Computed values

- MgZn2-type ScRe$_{2}$: r²SCAN, from the optical spectrum plasma energy of the free electrons 4.26 eV
- tetragonal Th$_{2}$SbAsN$_{2}$ in P$\bar{4}$m2: r²SCAN+rVV10, from the optical spectrum plasma energy of the free electrons 4.49 eV
- rhombohedral BiO in R$\bar{3}$m: r²SCAN+rVV10, from the optical spectrum plasma energy of the free electrons 5.25 eV
- tetragonal K$_{3}$Li$_{2}$Au in P4/nmm: r²SCAN, from the optical spectrum plasma energy of the free electrons 4.47 eV
- LuGe3 in Cmcm: r²SCAN+rVV10, from the optical spectrum plasma energy of the free electrons 5.55 eV
- trigonal NbTeSe in P3m1: r²SCAN, from the optical spectrum plasma energy of the free electrons 3.17 eV
- trigonal Mo$_{2}$In$_{9}$S$_{4}$ in P$\bar{3}$m1, wavelength: 633, thickness: 10: r²SCAN+rVV10, from the optical spectrum plasma energy of the free electrons 6.27 eV
- Heusler Cu$_{2}$ZrAl, wavelength: 633, thickness: 10: PBE, from the optical spectrum plasma energy of the free electrons 5.24 eV
- tetragonal LiGa$_{3}$ in I4/mmm, wavelength: 250, thickness: 10: PBE, from the optical spectrum plasma energy of the free electrons 7.93 eV
- trigonal CaMg$_{6}$B$_{2}$ in P3m1, wavelength: 800, thickness: 10: PBEsol, from the optical spectrum plasma energy of the free electrons 4.69 eV
- hexagonal Ca$_{3}$Mg$_{3}$PdAl$_{2}$ in P$\bar{6}$2m, wavelength: 532, thickness: 10: r²SCAN, from the optical spectrum plasma energy of the free electrons 4.51 eV
- Heusler Cu$_{2}$HfAl: r²SCAN, from the optical spectrum plasma energy of the free electrons 5.82 eV